- lone tungsten atom on a free-standing one-layer 1T-TiS$_{2}$ membrane with one missing S atom in the top face: rev-vdW-DF2 on r2SCAN+rVV10 geometries (remark: not checked against measurements; a lower path may be missing; a trap on the path costs more to leave; from below, a trap on the path costs more to leave; the highest hop lies on one face, not in the crossing) penetration barrier from above, relative to the landing site 0.85 eV, bottom-to-top penetration barrier (E$_{b}$) from the as-landed adsorbed state 1.34 eV
- C$_{6}$H$_{6}$/C54-TiSi$_{2}$(111) (Si-terminated): rev-vdW-DF2 adsorbate C–C bond length 1.40 angstrom